Computed values

HISS+SOC gives Ba2MnH7 [Cm] (on the lattice of Ba2ReH7) a theoretical band gap Eg of 3.56 eV.